SiO2 (amorphous, low density), one CH4 molecule, at the bottleneck of one simulation cell, within a ring of 9 Si and 9 O, centered 2.62 Å from the nearest atom of the unperturbed glass, shortest contact H···O 2.24 Å by PBE0-D3(BJ) on r²SCAN+rVV10 geometries (remark: not checked against measurements; the glass is a bond-switching model) → activation energy of permeability (peak of the lowest-barrier path across the glass, gas-phase reference) 0.03 eV, diffusion barrier (highest point on the lowest-barrier path through the glass, relative to the lowest-energy site) 0.35 eV
p-OSG (SiCOH) with 2 CH3 per 3 Si (cell composition Si27C18O45H54), one H2 molecule, at the bottleneck of one simulation cell, centered 2.78 Å from the nearest atom of the unperturbed glass, shortest guest–host contact H···H 2.83 Å by r²SCAN on r²SCAN+rVV10 geometries (remark: not checked against measurements; the glass is a bond-switching model; a lower path may be missing) → activation energy of permeability (peak of the lowest-barrier path across the glass, gas-phase reference) 0.00 eV, diffusion barrier (highest point on the lowest-barrier path through the glass, relative to the lowest-energy site) 0.03 eV